DFT results

PW6B95-D3(BJ)//ωB97X-D3(BJ) predicts that the product complex of the gas-phase protolysis Ir(MeCp)(cod) + HI → Ir(cod)I + MeCpH (singlet; MeCpH: 1-methylcyclopentadiene, cod: 1,5-cyclooctadiene) (remark: not checked against measurements) has a 298 K enthalpy referenced to the isolated reactants of -52.8 kJ mol⁻¹.